DFT results

TASK on r2SCAN geometries predicts that aluminum-doped Si3Ge (P-4m2) containing 1.9×10²⁰ cm⁻³ of substitutional Al_Ge (1.56% of that sublattice) (ordered-alloy model without spin-orbit coupling, periodic arrangement of neutral dopant atoms, undoped bulk r2SCAN cell dimensions) (remark: not checked against measurements) has a free-hole-to-acceptor ratio p/NA of 1.

LAK on r2SCAN geometries predicts that Si3Ge (P-4m2) with In on 4.17% of the Si sites (1.5×10²¹ cm⁻³) (ordered alloy, periodic array of neutral dopants, site beside 2 Si and 2 Ge, at the undoped r2SCAN lattice, site symmetry mm2, no spin-orbit coupling) (remark: not checked against measurements; another form is close in energy, and other methods may prefer it) has a free-hole-to-acceptor ratio p/NA of 1.

HSE06 on r2SCAN geometries predicts that GaAs (F-43m) with Mg on 3.7% of the Ga sites (8.1×10²⁰ cm⁻³) (periodic array of neutral dopants, at the undoped r2SCAN lattice, no spin-orbit coupling) (remark: not checked against measurements) has a free-hole-to-acceptor ratio p/NA of 1 and a calculated EC − EV of the undoped host of 1.318 eV.

HSE06 on r2SCAN+rVV10 geometries gives hexagonal MoS2 (2H, P63/mmc) with 12.5% Ta occupancy of the Mo site (2.3×10²¹ Ta atoms/cm³) (layered bulk crystal, periodic neutral dopants, pristine r2SCAN+rVV10 cell, no SOC) (remark: not checked against measurements) a free-hole-to-acceptor ratio p/NA of 1 and a calculated EC − EV of the undoped host of 1.489 eV.